DFT results

We ran r2SCAN+rVV10 on orthorhombic SnMgBaS$_4$ (Ama2) and found that its formation energy is -1.44 eV/atom.
When monoclinic VTiLi$_2$O$_4$ (P2/m) is calculated with r2SCAN+U, the largest atomic moment is 1.93 μB, the magnetisation is 0.00 T and the lead of parallel spins over the best other order is -57 meV per magnetic atom.
When tetragonal ZrMgLi$_2$O$_4$ (I$\bar{4}$m2) is calculated with an optimally tuned hybrid with spin-orbit coupling, the computed band gap is 5.74 eV.
When hexagonal ScLu$_2$RbO$_5$ (P$\bar{6}$m2) is calculated with G0W0 with spin-orbit coupling, the computed band gap is 5.46 eV.
When triclinic NiCl$_3$ (P$\bar{1}$) is calculated with r2SCAN+U+rVV10, the net magnetic moment is 0.00 μB/atom.
When monoclinic Ga$_3$PdGd$_6$ (Cm) is calculated with DFT-r2SCAN, the formation energy is -0.57 eV/atom.
We ran r2SCAN+rVV10 on tetragonal Ta$_2$BaTl$_2$O$_7$ (I4/mmm) and found that its net magnetic moment is 0.00 μB/atom.
When tetragonal Cs$_5$SbI$_2$ (P4/mmm) is calculated with optB86b-vdW (remark: the crystal is unstable), the energy to give off solid I is 2.94 eV per I atom.